Computed values

| Formula | Space group | expt. | Theory | Remark | Result |
|---|---|---|---|---|---|
| KNiTeO6 | P312, #149 | - | r2SCAN+rVV10 | - | largest local moment 0.24 μ_B; Js 0.09 T; magnitude of the spin polarization at the Fermi level 100 %; magnetic energy difference ΔE = E_other − EFM (lowest-energy other order) 0.0 meV per magnetic atom |
| Ag2CrF6 | C2/m, #12 | - | r2SCAN+U | the magnetic order is undecided | largest local moment 1.76 μ_B; Js 0.19 T; magnetic energy difference ΔE = E_other − EFM (lowest-energy other order) 2 meV per magnetic atom |
| Fe2V4O13 | P-1, #2 | - | PBEsol | - | largest local moment 3.46 μ_B; Js 0.00 T; magnetic energy difference ΔE = E_other − EFM (lowest-energy other order) -49 meV per magnetic atom |
| perovskite KNiF3 | Pm-3m | ordered moment 2.2 μB (perovskite, for Ni) | r2SCAN+rVV10 | - | largest local moment 1.68 μ_B; Js 0.00 T; magnetic energy difference ΔE = E_other − EFM (lowest-energy other order) -119.8 meV per magnetic atom |
| MnCl3 | R-3c | - | r2SCAN+rVV10 | - | largest local moment 4.00 μ_B; Js 0.55 T; magnetic energy difference ΔE = E_other − EFM (lowest-energy other order) 31 meV per magnetic atom |
| La2CuFeO6 | R-3 | - | HSE06 | - | largest local moment 3.87 μ_B; Js 0.30 T; magnetic energy difference ΔE = E_other − EFM (lowest-energy other order) 152 meV per magnetic atom |
| Lu6Co22P | Fm-3m, #225 | - | r2SCAN | - | largest local moment 1.96 μ_B; Js 0.97 T; magnitude of the spin polarization at the Fermi level 59 %; magnetic energy difference ΔE = E_other − EFM (lowest-energy other order) 163 meV per magnetic atom |
| K4CuAs2 | R-3m, #166 | - | PBE | - | largest local moment 0.15 μ_B; Js 0.04 T; magnitude of the spin polarization at the Fermi level 74 %; magnetic energy difference ΔE = E_other − EFM (lowest-energy other order) 0.0 meV per magnetic atom |
| KIrCl2F4 | C2/c, #15 | - | r2SCAN | - | largest local moment 0.82 μ_B; Js 0.00 T; magnetic energy difference ΔE = E_other − EFM (lowest-energy other order) -2.9 meV per magnetic atom |
| V2NF | P21/c, #14 | - | r2SCAN | - | largest local moment 1.72 μ_B; Js 0.00 T; magnetic energy difference ΔE = E_other − EFM (lowest-energy other order) -456 meV per magnetic atom |
| CsFeF5 | Immm, #71 | - | r2SCAN+U | - | largest local moment 3.24 μ_B; Js 0.00 T; magnetic energy difference ΔE = E_other − EFM (lowest-energy other order) -86 meV per magnetic atom |
| SrCa2Mn6N6 | R-3, #148 | - | r2SCAN+rVV10 | - | largest local moment 3.43 μ_B; Js 0.00 T; magnetic energy difference ΔE = E_other − EFM (lowest-energy other order) -629 meV per magnetic atom |